First-principles data

compound; symmetry; functional; result
trigonal strontium bismuth sulfide Sr2Bi2S5; P-3m1, trigonal; HSE06; "calculated Eg^dir 1.79 eV; calculated energy gap including spin-orbit interaction 1.17 eV; calculated SOC-corrected minimum direct gap 1.17 eV"
triclinic K2CuCr2O8·2H2O; P-1, triclinic; r²SCAN; calculated Eg^dir 1.53 eV
rhombohedral yttrium magnesium titanium sulfide Y3Mg2TiS8; R-3m, rhombohedral; HSE06; calculated Eg^dir 2.36 eV
orthorhombic sodium palladium oxide Na2PdO2; Immm, orthorhombic; HSE06; "calculated Eg^dir 3.76 eV; calculated energy gap including spin-orbit interaction 3.11 eV"
Rb3KNa2Bi2; P3m1; HSE06; "calculated Eg^dir 0.38 eV; calculated energy gap including spin-orbit interaction 0.00 eV"
trigonal Yb3P6O6N8; P-3, trigonal; HSE06; "calculated Eg^dir 3.17 eV; calculated energy gap including spin-orbit interaction 2.51 eV; calculated SOC-corrected minimum direct gap 2.51 eV"
MgMn2S4; P2/m; HSE06; calculated Eg^dir 1.47 eV
triclinic C20H12Cd3N2O12; P-1, triclinic; r2SCAN+rVV10; calculated Eg^dir 2.88 eV